Simulation summary

## tetragonal Ni₂CuIn (P4/mmm)
PET-OMat-S (machine-learned potential) results
second-order elastic constant C44: 87.66 GPa
polycrystalline Poisson's ratio ν (Hill average): 0.308
speed of sound (longitudinal, polycrystalline): 4.932 km/s
isotropic aggregate VS: 2.595 km/s
Debye temperature (elastic): 364.7 K

## tetragonal FeIrSi₂ (P4/mmm)
MACE-MPA-0 (machine-learned potential) results
remark: doubtful: it relaxed to a cell whose proportions differ from the given one's by over 8%
second-order elastic constant C44: 56.56 GPa
polycrystalline Poisson's ratio ν (Hill average): 0.413
speed of sound (longitudinal, polycrystalline): 5.955 km/s
isotropic aggregate VS: 2.294 km/s
Debye temperature (elastic): 338.4 K

## rhombohedral In₅N₄Sb (R3m)
MACE-MPA-0 (machine-learned potential) results
second-order elastic constant C44: 10.60 GPa
polycrystalline Poisson's ratio ν (Hill average): 0.324
speed of sound (longitudinal, polycrystalline): 3.618 km/s
isotropic aggregate VS: 1.846 km/s
Debye temperature (elastic): 225.2 K

## tetragonal MoAlSb (I4mm)
PET-OMAD-S (machine-learned potential) results
second-order elastic constant C44: 124.9 GPa
polycrystalline Poisson's ratio ν (Hill average): 0.193
speed of sound (longitudinal, polycrystalline): 6.130 km/s
isotropic aggregate VS: 3.783 km/s
Debye temperature (elastic): 485.1 K

## LiBaInSb2 (I-4m2)
DFT-PBEsol results
second-order elastic constant C44: 12.30 GPa
polycrystalline Poisson's ratio ν (Hill average): 0.303
speed of sound (longitudinal, polycrystalline): 3.238 km/s
isotropic aggregate VS: 1.721 km/s
Debye temperature (elastic): 186.3 K

## tetragonal ScYN₂ (P4mm)
PET-OMat-S (machine-learned potential) results
second-order elastic constant C44: 131.7 GPa
polycrystalline Poisson's ratio ν (Hill average): 0.195
speed of sound (longitudinal, polycrystalline): 8.136 km/s
isotropic aggregate VS: 5.007 km/s
Debye temperature (elastic): 695.4 K

## tetragonal SrAg₅Cd (I4̄m2)
SevenNet-l3i5 (machine-learned potential) results
second-order elastic constant C44: 12.74 GPa
polycrystalline Poisson's ratio ν (Hill average): 0.381
speed of sound (longitudinal, polycrystalline): 3.154 km/s
isotropic aggregate VS: 1.386 km/s
Debye temperature (elastic): 167.1 K

## hexagonal TiNi₂Ge (P6₃/mmc)
MACE-MPA-0 (machine-learned potential) results
second-order elastic constant C44: 60.30 GPa
polycrystalline Poisson's ratio ν (Hill average): 0.303
speed of sound (longitudinal, polycrystalline): 6.083 km/s
isotropic aggregate VS: 3.236 km/s
Debye temperature (elastic): 455.0 K

## trigonal MgPb₃Sn₂Te₆ (P3m1)
PET-OMAD-S (machine-learned potential) results
second-order elastic constant C44: 36.45 GPa
polycrystalline Poisson's ratio ν (Hill average): 0.288
speed of sound (longitudinal, polycrystalline): 3.096 km/s
isotropic aggregate VS: 1.688 km/s
Debye temperature (elastic): 177.8 K

## tetragonal ordered InP₀.₂Sb₀.₈ (I4̄)
SevenNet-0 (machine-learned potential) results
second-order elastic constant C44: 14.57 GPa
polycrystalline Poisson's ratio ν (Hill average): 0.355
Vickers hardness (empirical model): 1.859 GPa
speed of sound (longitudinal, polycrystalline): 3.220 km/s
isotropic aggregate VS: 1.527 km/s
Debye temperature (elastic): 157.4 K

## tetragonal Cd₃SnS₄ (P4/mmm)
PET-OMAD-S (machine-learned potential) results
second-order elastic constant C44: 25.00 GPa
polycrystalline Poisson's ratio ν (Hill average): 0.309
speed of sound (longitudinal, polycrystalline): 4.393 km/s
isotropic aggregate VS: 2.308 km/s
Debye temperature (elastic): 280.4 K

## rhombohedral Ir₂NiAg₂ (R3̄m)
PET-OMat-S (machine-learned potential) results
second-order elastic constant C44: 50.65 GPa
polycrystalline Poisson's ratio ν (Hill average): 0.320
speed of sound (longitudinal, polycrystalline): 4.367 km/s
isotropic aggregate VS: 2.246 km/s
Debye temperature (elastic): 303.9 K